DFT results

Compound  Symmetry  System  Method  Formation energy with Fermi level at valence band top (charge +1) [eV]  Formation energy with Fermi level at valence band top (charge 0) [eV]  Formation energy with Fermi level at valence band top (charge -1) [eV]
ZnIn2TeSe3  P1  In on Zn's site, in the growth that favours it most  r²SCAN+rVV10 with HSE06 band edges  -0.89  0.75  2.72